Calculated properties

Task: estimate the GGA-PBEsol result for a (001)-oriented surface of tetragonal barium gold oxide (Ba2AuO4) (I4/mmm) (6.4 Å film).
Answer: surface energy γ 0.53 J/m2

Q: What does HSE give for tetragonal copper cadmium tin telluride (Cu2CdSnTe4) (I-42m)?
A: The calculated energy of the lowest unoccupied state relative to the highest occupied state is 0.771 eV.

Q: What does r²SCAN give for tetragonal Pu-In compound PuIn (P4/mmm)?
A: The net magnetic moment μ is 2.93 μ_B/atom.

Task: estimate the r²SCAN result for CsPbBr3 (Cmcm).
Answer: ΔHf -1.61 eV per atom